Ba₃ZrNb₂O₉ (barium zirconium niobium oxide) (space group #194), (0001) slab, slab: large by the study of adsorption in HSE06 (starting from r2SCAN's structures) => energy of adsorption of CO from the Heyd–Scuseria–Ernzerhof (HSE06) functional -1.11 eV